First-principles data

Compound & Space group & Case & Method & Remark & Result \\
\hline
Pd9Ti2Sb(001) & P4/mmm, no. 123 & sites: 2 & RPA, on RPBE's structures & - & ΔE_H* (RPA) -0.48 eV \\
WSi(110) & P4/nmm, no. 129 & sites: 1 & RPA, on RPBE's structures & - & ΔE_H* (RPA) -0.36 eV; OH adsorption energy (RPA) -0.84 eV; adsorption energy difference (H minus OH) in the random phase approximation 0.48 eV \\
MoHfN(001) & P4/nmm, no. 129 & sites: 1 & RPA, on RPBE's structures & - & ΔE_H* (RPA) 0.48 eV \\
Co2BiO6(10-11) & P-31m, no. 162 & sites: 1 & RPA, on RPBE's structures & relaxed again to a volume 10% larger than its try's & ΔE_H* (RPA) -1.85 eV; OOH adsorption energy (RPA) 4.40 eV; adsorption energy difference (H minus OOH) in the random phase approximation -6.26 eV \\
Pd3Bi & Pmma & (100) surface & RPA, on RPBE's structures & - & ΔE_H* (RPA) -0.52 eV; CO adsorption energy (RPA) -1.23 eV; adsorption energy difference (H minus CO) in the random phase approximation 0.72 eV \\
Zr3InN2(0001) & P63/mmc, no. 194 & sites: 1 & RPA, on RPBE's structures & - & ΔE_H* (RPA) -1.36 eV \\
Pd5Te6(110) & C2/m, no. 12 & - & RPA, on RPBE's structures & relaxed again to an a axis 17% longer than its try's & ΔE_H* (RPA) 0.37 eV \\
GaKTe2(110) & I-42d, no. 122 & sites: 1 & RPA, on RPBE's structures & relaxed again to a c axis 16% longer than its try's & ΔE_H* (RPA) 0.85 eV \\
AgPd6Nb(001) & P4/mmm, no. 123 & sites: 1 & RPA, on RPBE's structures & - & ΔE_H* (RPA) -0.43 eV \\
Pd5DyGe(001) & P4/mmm, no. 123 & - & RPA, on RPBE's structures & - & ΔE_H* (RPA) -0.41 eV; CO adsorption energy (RPA) -0.87 eV; adsorption energy difference (H minus CO) in the random phase approximation 0.46 eV \\
Ir3MoTi4(001) & I4/mmm, no. 139 & sites: 1 & RPA, on RPBE's structures & - & ΔE_H* (RPA) -0.60 eV \\
anti-Ruddlesden-Popper Ca4Sb2O & I4/mmm & (001) surface, sites: 1 & the study of adsorption in the RPA (on RPBE's orbitals and r2SCAN+rVV10's structures) & - & ΔE_H* (RPA) 1.44 eV \\
Hg5PdPr(001) & P4/mmm, no. 123 & sites: 1 & RPA, on RPBE's structures & relaxed again to a volume 8% larger than its try's & ΔE_H* (RPA) 0.24 eV \\
Sn4Zr3Sb2(001) & C2, no. 5 & sites: 1 & RPA, on RPBE's structures & - & ΔE_H* (RPA) -0.09 eV \\
Pd2BaGeAs(001) & I4/mmm, no. 139 & - & RPA, on RPBE's structures & - & ΔE_H* (RPA) 0.01 eV \\
La2Pd4GaGe3 & P4mm & (001) surface, sites: 1 & RPA, on RPBE's structures & - & ΔE_H* (RPA) -0.15 eV \\
B2 TiRu & Pm-3m & (110) surface, sites: 1 & RPA, on RPBE's structures & - & ΔE_H* (RPA) -0.93 eV; OH adsorption energy (RPA) -1.95 eV; adsorption energy difference (H minus OH) in the random phase approximation 1.02 eV \\
Nb3Ta2C4(31-2) & C2/m, no. 12 & sites: 1 & RPA, on RPBE's structures & - & ΔE_H* (RPA) -0.54 eV \\
Ru2B3(0001) & P63/mmc, no. 194 & sites: 1 & RPA, on RPBE's structures & - & ΔE_H* (RPA) -0.99 eV; CO adsorption energy (RPA) -1.31 eV; adsorption energy difference (H minus CO) in the random phase approximation 0.32 eV \\
Al4CoSr(001) & Pmma, no. 51 & sites: 1 & RPA, on RPBE's structures & - & ΔE_H* (RPA) -0.66 eV \\
Sc2Pd3Ag3 & P63/mmc & (0001) surface & RPA, on RPBE's structures & - & ΔE_H* (RPA) -0.45 eV \\
L21 TiRu2Si(110) & - & - & RPA, on RPBE's structures & - & ΔE_H* (RPA) -0.80 eV \\
Ga2Al3O8 & C2/m & (111) surface, sites: 1 & RPA, on RPBE's structures & - & ΔE_H* (RPA) -2.82 eV \\
CuZrSi(001) & Pnma, no. 62 & sites: 1 & RPA, on RPBE's structures & - & ΔE_H* (RPA) -0.97 eV \\